Crystal & Symmetry & Case & Theory & Result \\
\hline
Li$_{6}$PS$_{5}$Cl & F$\bar{4}$3m & - & r2SCAN & volume 20.4 Å³/atom \\
V$_{2}$GaS$_{4}$ (vanadium gallium sulfide) & I4$_{1}$/amd & under uniaxial strain of -1% in the [110] direction & PET-OMat-S (machine-learned potential) & energy relative to the unstrained cell 0.526 meV/atom; uniaxial stress, positive in tension -0.918 GPa \\